Relaxed structures from a DFT study of HCl adsorbed on Si-terminated NbSi2(10-12) precovered with 5.2 Cl per nm²

They can include metastable forms and reference structures, such as a clean host or a free molecule. Learned potentials proposed many of the starting structures, and made any amorphous part.

A slab (Cl9HNb27Si60), relaxed in rev-vdW-DF2 with the first 45 atoms held:
97
Lattice="14.3393 0 0 -4.658 10.7008 0 0 0 25" pbc="T T F"
Si 10.837 1.617 6
Si 6.56 2.243 6.037
Si -0.275 5.184 6
Si 9.787 5.81 6.037
Si 2.952 8.751 6
Si -1.325 9.377 6.037
Si 13.782 0.504 6.487
Si 2.67 4.071 6.487
Si 5.897 7.638 6.487
Nb 8.364 0.541 6.881
Si 4.105 1.081 6.863
Nb 11.592 4.108 6.881
Si 7.332 4.648 6.863
Nb 0.479 7.674 6.881
Si 10.559 8.215 6.863
Nb 0.284 2.986 7.313
Nb 3.511 6.553 7.313
Nb 6.738 10.12 7.313
Nb 1.702 0.082 7.744
Nb 4.929 3.648 7.744
Nb 8.156 7.215 7.744
Si 9.119 3.031 7.763
Si -1.993 6.598 7.763
Si 1.234 10.165 7.763
Si 12.238 1.901 8.138
Si 1.126 5.468 8.138
Si 4.353 9.035 8.138
Si 6.803 2.023 8.588
Si 2.526 2.649 8.626
Si 10.03 5.59 8.588
Si 5.753 6.216 8.626
Si -1.082 9.157 8.588
Si 8.981 9.783 8.626
Si 9.748 0.911 9.076
Si -1.364 4.478 9.076
Si 1.863 8.045 9.076
Nb 4.331 0.947 9.47
Si 0.071 1.487 9.451
Nb 7.558 4.514 9.47
Si 3.298 5.054 9.451
Nb 10.785 8.081 9.47
Si 6.525 8.621 9.451
Nb 10.589 3.393 9.901
Nb -0.523 6.96 9.901
Nb 2.704 10.526 9.901
Nb 12.013 0.502 10.29
Si 5.097 3.433 10.325
Nb 0.896 4.061 10.284
Si 8.32 7.001 10.325
Nb 4.128 7.638 10.29
Si -2.786 10.57 10.325
Si 8.222 2.3 10.7
Si 11.446 5.865 10.702
Si 0.34 9.425 10.708
Si 12.837 3.067 11.136
Si 1.721 6.63 11.135
Si 4.954 10.202 11.14
Si 2.698 2.421 11.243
Si 5.92 5.986 11.245
Si 9.147 9.553 11.244
Si 5.728 1.326 11.746
Si -2.165 8.458 11.737
Si 8.952 4.89 11.75
Nb 0.274 1.391 11.999
Nb 3.5 4.955 12.006
Nb 6.729 8.525 11.996
Si 10.467 1.844 12.164
Si -0.636 5.423 12.171
Si 2.603 8.98 12.182
Nb 3.355 0.22 12.438
Nb 6.586 3.783 12.437
Nb 9.807 7.353 12.434
Nb 8 0.812 12.823
Nb 11.225 4.373 12.829
Si 12.256 0.329 12.91
Si 1.119 3.843 12.906
Si 4.402 7.453 12.913
Nb 0.087 7.961 12.864
Si 4.228 2.771 13.127
Si 7.445 6.339 13.125
Si -3.669 9.909 13.127
Si 8.919 3.105 13.494
Si -2.217 6.668 13.492
Si 1.035 10.257 13.492
Si 1.9 6.296 13.553
Si 13.113 2.782 13.719
Si 5.298 9.982 13.739
Cl 3.385 1.574 14.765
Cl 6.627 5.133 14.768
Cl 9.813 8.712 14.756
Cl 6.78 0.43 15.158
Cl 10.005 3.974 15.161
Cl -1.184 7.616 15.157
Cl -0.857 2.358 15.805
Cl 5.618 9.538 15.783
H 0.656 3.97 16.279
Cl 1.565 4.885 16.53

A slab (Cl9HNb27Si60), relaxed in rev-vdW-DF2 with the first 45 atoms held:
97
Lattice="14.3393 0 0 -4.658 10.7008 0 0 0 25" pbc="T T F"
Si 10.837 1.617 6
Si 6.56 2.243 6.037
Si -0.275 5.184 6
Si 9.787 5.81 6.037
Si 2.952 8.751 6
Si -1.325 9.377 6.037
Si 13.782 0.504 6.487
Si 2.67 4.071 6.487
Si 5.897 7.638 6.487
Nb 8.364 0.541 6.881
Si 4.105 1.081 6.863
Nb 11.592 4.108 6.881
Si 7.332 4.648 6.863
Nb 0.479 7.674 6.881
Si 10.559 8.215 6.863
Nb 0.284 2.986 7.313
Nb 3.511 6.553 7.313
Nb 6.738 10.12 7.313
Nb 1.702 0.082 7.744
Nb 4.929 3.648 7.744
Nb 8.156 7.215 7.744
Si 9.119 3.031 7.763
Si -1.993 6.598 7.763
Si 1.234 10.165 7.763
Si 12.238 1.901 8.138
Si 1.126 5.468 8.138
Si 4.353 9.035 8.138
Si 6.803 2.023 8.588
Si 2.526 2.649 8.626
Si 10.03 5.59 8.588
Si 5.753 6.216 8.626
Si -1.082 9.157 8.588
Si 8.981 9.783 8.626
Si 9.748 0.911 9.076
Si -1.364 4.478 9.076
Si 1.863 8.045 9.076
Nb 4.331 0.947 9.47
Si 0.071 1.487 9.451
Nb 7.558 4.514 9.47
Si 3.298 5.054 9.451
Nb 10.785 8.081 9.47
Si 6.525 8.621 9.451
Nb 10.589 3.393 9.901
Nb -0.523 6.96 9.901
Nb 2.704 10.526 9.901
Nb 12.01 0.495 10.286
Si 5.095 3.433 10.325
Nb 0.903 4.071 10.287
Si 8.323 7.004 10.326
Nb 4.128 7.635 10.289
Si -2.788 10.568 10.326
Si 8.22 2.297 10.702
Si 11.45 5.859 10.706
Si 0.336 9.432 10.702
Si 12.827 3.045 11.123
Si 1.728 6.638 11.136
Si 4.955 10.205 11.142
Si 2.693 2.415 11.242
Si 5.92 5.985 11.244
Si 9.147 9.552 11.247
Si 8.944 4.89 11.738
Si -2.159 8.458 11.747
Si 5.723 1.321 11.751
Nb 0.273 1.385 12.005
Nb 3.497 4.955 11.997
Nb 6.724 8.523 12
Si 10.475 1.855 12.176
Si -0.63 5.419 12.174
Si 2.584 8.983 12.164
Nb 3.356 0.215 12.439
Nb 6.579 3.784 12.436
Nb 9.809 7.35 12.44
Nb 7.996 0.806 12.827
Nb 0.114 7.944 12.828
Si 12.249 0.307 12.917
Si 1.177 3.919 12.905
Nb 11.202 4.396 12.86
Si 4.38 7.478 12.909
Si 4.219 2.77 13.124
Si 7.443 6.34 13.129
Si -3.66 9.902 13.127
Si -1.158 2.925 13.546
Si 8.898 3.098 13.493
Si -2.193 6.689 13.496
Si 1.032 10.239 13.497
Si 2.104 6.464 13.723
Si 5.284 9.979 13.746
Cl 3.389 1.572 14.768
Cl 6.589 5.141 14.759
Cl 9.842 8.703 14.767
Cl 6.78 0.404 15.161
Cl 9.944 4.04 15.156
Cl -1.103 7.558 15.166
Cl 2.433 5.988 15.803
Cl 5.608 9.519 15.788
H 0.836 4.426 16.283
Cl -0.032 3.482 16.567

A slab (Cl9HNb27Si60), relaxed in rev-vdW-DF2 with the first 45 atoms held:
97
Lattice="14.3393 0 0 -4.658 10.7008 0 0 0 25" pbc="T T F"
Si 10.837 1.617 6
Si 6.56 2.243 6.037
Si -0.275 5.184 6
Si 9.787 5.81 6.037
Si 2.952 8.751 6
Si -1.325 9.377 6.037
Si 13.782 0.504 6.487
Si 2.67 4.071 6.487
Si 5.897 7.638 6.487
Nb 8.364 0.541 6.881
Si 4.105 1.081 6.863
Nb 11.592 4.108 6.881
Si 7.332 4.648 6.863
Nb 0.479 7.674 6.881
Si 10.559 8.215 6.863
Nb 0.284 2.986 7.313
Nb 3.511 6.553 7.313
Nb 6.738 10.12 7.313
Nb 1.702 0.082 7.744
Nb 4.929 3.648 7.744
Nb 8.156 7.215 7.744
Si 9.119 3.031 7.763
Si -1.993 6.598 7.763
Si 1.234 10.165 7.763
Si 12.238 1.901 8.138
Si 1.126 5.468 8.138
Si 4.353 9.035 8.138
Si 6.803 2.023 8.588
Si 2.526 2.649 8.626
Si 10.03 5.59 8.588
Si 5.753 6.216 8.626
Si -1.082 9.157 8.588
Si 8.981 9.783 8.626
Si 9.748 0.911 9.076
Si -1.364 4.478 9.076
Si 1.863 8.045 9.076
Nb 4.331 0.947 9.47
Si 0.071 1.487 9.451
Nb 7.558 4.514 9.47
Si 3.298 5.054 9.451
Nb 10.785 8.081 9.47
Si 6.525 8.621 9.451
Nb 10.589 3.393 9.901
Nb -0.523 6.96 9.901
Nb 2.704 10.526 9.901
Nb 12.013 0.502 10.289
Si 5.096 3.435 10.325
Nb 0.898 4.062 10.286
Si 8.321 7.001 10.325
Nb 4.13 7.638 10.287
Si -2.79 10.571 10.327
Si 8.221 2.299 10.701
Si 11.447 5.864 10.702
Si 0.338 9.426 10.706
Si 12.84 3.072 11.141
Si 1.715 6.614 11.126
Si 4.955 10.205 11.136
Si 2.693 2.42 11.247
Si 5.92 5.982 11.241
Si 9.146 9.553 11.245
Si 5.725 1.324 11.747
Si -2.169 8.457 11.738
Si 8.95 4.888 11.752
Nb 0.271 1.389 12.001
Nb 3.5 4.954 12.005
Nb 6.724 8.522 11.998
Si 10.469 1.85 12.164
Si -0.637 5.423 12.175
Si 2.596 8.986 12.173
Nb 3.354 0.217 12.44
Nb 6.583 3.783 12.439
Nb 9.805 7.351 12.436
Nb 7.999 0.811 12.826
Nb 11.222 4.373 12.827
Si 12.268 0.347 12.909
Si 1.137 3.876 12.917
Si 4.405 7.487 12.905
Nb 0.089 7.963 12.859
Si 4.225 2.77 13.127
Si 7.445 6.337 13.124
Si -3.67 9.908 13.129
Si 8.916 3.105 13.498
Si 2.068 6.493 13.55
Si -2.214 6.666 13.493
Si 1.034 10.255 13.496
Si -1.171 2.845 13.745
Si 5.332 10.036 13.722
Cl 3.389 1.571 14.768
Cl 6.616 5.138 14.767
Cl 9.816 8.708 14.758
Cl 6.783 0.425 15.164
Cl 10.007 3.971 15.161
Cl -1.168 7.604 15.157
Cl -0.844 2.395 15.788
Cl 5.661 9.569 15.804
H 4.105 7.982 16.255
Cl 3.241 7.037 16.549

A slab (Cl9HNb27Si60), relaxed in rev-vdW-DF2 with the first 45 atoms held:
97
Lattice="14.3393 0 0 -4.658 10.7008 0 0 0 25" pbc="T T F"
Si 10.837 1.617 6
Si 6.56 2.243 6.037
Si -0.275 5.184 6
Si 9.787 5.81 6.037
Si 2.952 8.751 6
Si -1.325 9.377 6.037
Si 13.782 0.504 6.487
Si 2.67 4.071 6.487
Si 5.897 7.638 6.487
Nb 8.364 0.541 6.881
Si 4.105 1.081 6.863
Nb 11.592 4.108 6.881
Si 7.332 4.648 6.863
Nb 0.479 7.674 6.881
Si 10.559 8.215 6.863
Nb 0.284 2.986 7.313
Nb 3.511 6.553 7.313
Nb 6.738 10.12 7.313
Nb 1.702 0.082 7.744
Nb 4.929 3.648 7.744
Nb 8.156 7.215 7.744
Si 9.119 3.031 7.763
Si -1.993 6.598 7.763
Si 1.234 10.165 7.763
Si 12.238 1.901 8.138
Si 1.126 5.468 8.138
Si 4.353 9.035 8.138
Si 6.803 2.023 8.588
Si 2.526 2.649 8.626
Si 10.03 5.59 8.588
Si 5.753 6.216 8.626
Si -1.082 9.157 8.588
Si 8.981 9.783 8.626
Si 9.748 0.911 9.076
Si -1.364 4.478 9.076
Si 1.863 8.045 9.076
Nb 4.331 0.947 9.47
Si 0.071 1.487 9.451
Nb 7.558 4.514 9.47
Si 3.298 5.054 9.451
Nb 10.785 8.081 9.47
Si 6.525 8.621 9.451
Nb 10.589 3.393 9.901
Nb -0.523 6.96 9.901
Nb 2.704 10.526 9.901
Nb 12.012 0.503 10.288
Si 5.098 3.437 10.326
Nb 0.9 4.068 10.288
Si 8.325 6.999 10.324
Nb 4.125 7.63 10.288
Si -2.792 10.569 10.326
Si 8.225 2.291 10.709
Si 11.448 5.866 10.701
Si 0.334 9.431 10.702
Si 12.839 3.07 11.14
Si 1.727 6.636 11.14
Si 4.945 10.191 11.13
Si 2.693 2.42 11.244
Si 5.922 5.987 11.245
Si 9.144 9.551 11.242
Si 5.72 1.325 11.738
Si 8.955 4.891 11.746
Si -2.158 8.454 11.749
Nb 0.272 1.391 11.996
Nb 3.5 4.958 12
Nb 6.73 8.52 11.999
Si 10.486 1.85 12.178
Si -0.642 5.412 12.167
Si 2.589 8.989 12.171
Nb 3.354 0.218 12.435
Nb 6.583 3.785 12.439
Nb 9.811 7.351 12.436
Nb 11.228 4.379 12.825
Nb 0.112 7.939 12.827
Si 12.284 0.33 12.907
Nb 7.974 0.828 12.866
Si 1.15 3.9 12.907
Si 4.354 7.431 12.919
Si 4.216 2.776 13.129
Si 7.454 6.336 13.123
Si -3.666 9.907 13.114
Si 8.92 3.124 13.495
Si -2.195 6.672 13.494
Si 1.012 10.233 13.491
Si 5.201 9.937 13.55
Si -1.139 2.872 13.741
Si 2.023 6.372 13.743
Cl 3.359 1.576 14.756
Cl 6.615 5.144 14.766
Cl 9.858 8.692 14.792
Cl 6.702 0.48 15.158
Cl 10.008 3.998 15.161
Cl -1.107 7.542 15.16
Cl -0.827 2.397 15.782
Cl 2.359 5.931 15.786
H 7.599 9.177 15.795
Cl 6.449 9.121 16.402
